{"compound": "adsorbate-free Ni(111) surface", "system": "ordered monolayer of the carboxylic acid C3H6O2 (R-COOH → RCOO* + ½ H2, R = ethyl), coverage 4.81 molecules nm⁻², 1 per surface cell", "method": "rev-vdW-DF2", "⟨N_bonds⟩ (molecule–surface) [per molecule]": 2, "mean d(O_mol–Ni_surf) [angstrom]": 1.94}
{"compound": "adsorbate-free Co(0001) surface", "system": "ordered monolayer of the phosphonic acid C7H9O3P (R-PO(OH)2 → RPO3H* + ½ H2, R = benzyl), coverage 3.81 molecules nm⁻², 2 per surface cell", "method": "rev-vdW-DF2", "⟨N_bonds⟩ (molecule–surface) [per molecule]": 3, "mean d(O_mol–Co_surf) [angstrom]": 2.12}